First-principles data

harmonic transition-state theory on optB88-vdW//rev-vdW-DF2 predicts that the reaction RuHF4* → RuF4* + H* on Ru(0001) (remark: the same calculation in rev-vdW-DF2 missed its lab check on barriers; further bonds break past the saddle) has a 200 °C forward rate constant, log10(k/s⁻¹) of 11.9, a 300 °C forward rate constant, log10(k/s⁻¹) of 12.2, a 400 °C forward rate constant, log10(k/s⁻¹) of 12.4 and a log10(k$_{rev}$/s⁻¹) at 300 °C, per site at unit coverages of 8.1. harmonic transition-state theory on r2SCAN+rVV10//rev-vdW-DF2 gives the reaction MoHOCl$_{3}$* + H* → MoOCl$_{3}$* + H$_{2}$* on the Mo(110) surface (remark: the same calculation in rev-vdW-DF2 missed its lab check on barriers; only an estimate, as no saddle converged) a log10 of the site-normalized forward rate constant in s⁻¹ at unit coverages, 200 °C of 3.0, a log10 of the site-normalized forward rate constant in s⁻¹ at unit coverages, 300 °C of 5.0, a log10 of the site-normalized forward rate constant in s⁻¹ at unit coverages, 400 °C of 6.5 and a log10(k$_{rev}$/s⁻¹) at 300 °C, per site at unit coverages of 9.3.